Within DFT (r2SCAN), Mg diffusion along the Σ = 9 (114)[1-10] symmetric tilt boundary in body-centered cubic Mo (remark: this method missed its lab check) is found to have an E(substitutional Mg) − E(most stable Mg state there) of 0.00 eV, an energy of the Mg–vacancy complex on Mo sites above the most stable Mg configuration there of 1.37 eV and a relative energy of the Mg interstitial or interstitialcy, referenced to the most stable Mg state there of 1.55 eV.